r²SCAN predicts that DyCuSb2 (P4/nmm) has a mean interband ε2 from 800 to 2500 nm of 17. r²SCAN predicts that Ba3Zn5In2O11 (#216) has an electron density of states mass of 0.28 m_e, an effective density of conduction states at 300 K of 3.8e+18 per cm³, a distance to the next conduction band of 2.12 eV, a hole mass of 4.3 m_e, a hole density of states mass of 12 m_e and an effective density of valence states at 300 K of 1.1e+21 per cm³. r²SCAN predicts that YNi4Ga (#187) has an absorption of a small sphere in water (400 to 700 nm) of 20 μm²/μm³ and an absorption of a small sphere in water (700 to 1350 nm) of 4.2 μm²/μm³. r²SCAN predicts that HfZr5 (#191) has a wavelength (dip in reflectance) of 630 nm and a reflectance (dip in reflectance) of 55 %.